DFT-r2SCAN run on magnesium monoxide (MgO), Cu substitutional on Mg, in the q = -1 charge state (remark: such values missed their lab check, which had only other elements; the frozen core may make Mg's shifts 10 to 20% too large) finished: initial-state chemical shift of the Mg 2p binding energy with respect to the defect-free host, averaged over 9 atoms located 2.9 Å from the center of the defect = -0.37 eV, initial-state chemical shift of the Mg 2p binding energy with respect to the defect-free host, averaged over 2 atoms located 4.2 Å from the center of the defect = -0.50 eV